DFT results

compound	system	functional	remark	result
6-layer stack of InSe in AbbA BccB CaaC AbbA BccB CaaC stacking	site letters run upward through the stack, cations lowercase and anions uppercase	HSE06 on r2SCAN+rVV10 geometries	not checked against measurements	projected weight of the lowest-energy conduction band state on layer 5 from the bottom 19 %; projected weight of the lowest-energy conduction band state on layer 6 from the bottom 11 %
gas-phase dissociative electron attachment e⁻ + BH2(OSiMe3) → BH2⁻ + OSiMe3	-	B2GP-PLYP-D3(BJ)//ωB97X-D3(BJ)	not checked against measurements; a ground state's spin is unsure	thermodynamic threshold energy at 0 K 6.39 eV
3-layer stack of GaSe in AbbA BaaB AbbA stacking	site letters run upward through the stack, cations lowercase and anions uppercase	r2SCAN+rVV10	-	a (constrained to the monolayer lattice constant aML) 3.751 angstrom
gas-phase ion-pair formation e⁻ + TiF4(NMe3) → TiF3(NMe3)⁺ + F⁻ + e⁻	-	PBE0-D3(BJ)//ωB97X-D3(BJ)	not checked against measurements	thermodynamic threshold energy at 0 K 8.67 eV
4H-silicon carbide	vacancy-F pair (Vac_C–F_C), 4H polytype, charge +2, spin 1/2, on the quasi-cubic site of C and the quasi-cubic site of C, about C1 symmetry, nucleus: Si with 3 C at 1.87 to 1.90 Å and 1 Si at 2.65 Å, with the most spin	DD-PBE0 on HSE06 geometries	the isotropic part lacks core polarization	isotropic part of the ²⁹Si hyperfine tensor -236 MHz; axial component b of the ²⁹Si hyperfine tensor (A∥ = a + 2b) -32.9 MHz
[Ni(C₄H₅O₆)(H₂O)₄]+ (solvent: water)	octahedral, triplet, ligand bound by 1 alcohol OH and 1 carboxyl O, protonated at alcohol O, carboxyl O and coordinated alcohol O; ligand, in any protonation state: L-tartrate	B3LYP-D4/C-PCM with no outer waters	-	highest ν_harm 3824 cm⁻¹
a Si dangling bond (backed by two Si and one Ge) with added H near the interface of SiO2 on Si0.75Ge0.25(110) strained to Si	0.9 Å into the Si0.75Ge0.25 from interface 2	DFT (r2SCAN)	one site in one model; shallow levels aren't counted; a lower structure may be missing	thermodynamically stable charge state for all Fermi levels in the Si₀.₇₅Ge₀.₂₅ gap 0.00 e
GaEt3 adsorbed on fluorinated α-Al2O3(0001), with 15.3 bridging F per nm²	adsorbed without dissociation, 0.73/nm²	rev-vdW-DF2//r2SCAN+rVV10	not checked against measurements	adsorption energy E_ads (negative = exothermic) -0.49 eV
bare (100) face of Si with tilted dimers in p(2×2) periodicity	recoil ejection of Si from the surface, kick 50° from the outward normal at a random open azimuth to the Si atom, which has 3 Si-Si bonds to the surface and is outermost, 1.18 nm² cell at 0 K, one trajectory after a recoil of 14.27 eV	r2SCAN molecular dynamics	-	potential energy gain after 100.7 fs 6.66 eV
Si₀.₅Ge₀.₅(100)-(2×1) with its dimer atoms each bearing one H	etch step (*Ge)(*GeH)(*Si)SiH + HCl(g) → (*Ge)(*Si)SiHCl + *GeH2 (HCl breaking the Si-Ge dimer bond), initial Si site coordination: 1 H at 1.49 Å + 1 Si at 2.36 Å + 2 Ge at 2.40/2.45 Å, A_cell = 1.22 nm²	ωB97M-V//r2SCAN+rVV10	not checked against measurements; one random arrangement of the alloy	E_ads of the reactant prior to reaction (more negative = stronger binding) -0.17 eV; energy of reaction, separated reactants to product -0.96 eV
B-O bond-breaking reaction in wet etching of borosilicate glass (modeled as a B(OH)₂-OSi(OH)₃ cluster) by aqueous HCl	associative mechanism, 3 additional explicit waters, preformed etchant complex at 1 mol/L	LC-ωPBE-D3(BJ)/SMD//B3LYP-D4	this method missed its lab check; in ωB97M-V/SMD it lies below a neighboring minimum, so is no barrier from that side	free energy of the hydrogen-transfer transition state TS2 with respect to the isolated reactants at 25 °C 75.1 kJ/mol
Au_Se in free-standing monolayer 2H-MoSe₂	-	hybrid DFT (HSE06)	not checked against measurements	formation energy when neutral (from fcc Au and solid Se) 3.10 eV
gallium nitride (GaN)	W interstitial (Wᵢ), overall spin moment 1 μB when the defect charge is +3, 2 μB when it is +2, metastable arrangement when it is +3	HSE06 + one-dimensional multiphonon theory	the carrier changes its orbital on the way; from an extrapolated curve; the repulsion is overstated; depends on where the coupling is taken; such values missed their lab check badly, and real capture can be far faster	σp(T = 300 K) for direct multiphonon capture of a hole at a defect of charge +2 8.6e-22 cm²; σp(T = 150 K) for direct multiphonon capture of a hole at a defect of charge +2 1.9e-23 cm²; σp(T = 450 K) for direct multiphonon capture of a hole at a defect of charge +2 7.1e-21 cm²; nonradiative hole capture coefficient at 300 K, direct multiphonon emission, for a centre initially in charge state +2 8.6e-15 cm³/s; thermal activation energy of σp near 300 K, hole capture by the defect in charge state +2 0.14 eV
Mo_5 on clean rutile TiO₂(110)	lowest-energy geometry found, no chemical reaction with the support	r2SCAN+rVV10	this method missed its lab check; the program warned about an electronic state; depends on the slab's thickness	energy gain per atom on clustering of isolated adatoms (positive if clustering is favourable) 1.56 eV; E_detach (one atom to an isolated adatom) 2.28 eV; energy per atom relative to the bulk metal 2.00 eV; energy released per atom on forming the adsorbed cluster from free gas-phase atoms (positive if exothermic) 3.99 eV; fragmentation energy into adsorbed clusters of 3 and 2 atoms 3.34 eV
a shorted capacitor of tetragonal (P4mm) BaTiO3 (001) between SrO-ended SrRuO3(001) electrodes	17 cation planes thick, ending in TiO2, cubic perovskite SrRuO3 strained to fit the film, abrupt single-domain model, with Hf in place of all the outermost cations at its top interface, polarized away from the top interface, planes counted from the interface that the polarization points away from	r2SCAN+rVV10	not checked against measurements	average cation Bader charge in cation layer 13 2.30 e; average cation Bader charge in cation layer 14 1.56 e; average cation Bader charge in cation layer 15 2.30 e; average cation Bader charge in cation layer 16 1.56 e; average cation Bader charge in cation layer 17 2.29 e
PSG with a 1:8 P:Si atomic ratio (modeled as Si₃₂P₄O₇₄)	one triplet O2 molecule, one cell's permeation bottleneck, inside a 6 Si/1 P/7 O ring, center 1.99 Å from the nearest original glass atom position, tightest contact 2.48 Å from O to O	PBE0-D3(BJ) on r2SCAN+rVV10 geometries	not checked against measurements; the glass is a bond-switching model; the search can miss sites where the gas takes an electron or reacts	gas permeation barrier, taken as the maximum insertion energy along the easiest path through the glass with respect to the free gas 1.00 eV; bottleneck energy of the easiest diffusion path through the glass, relative to the most stable site 1.22 eV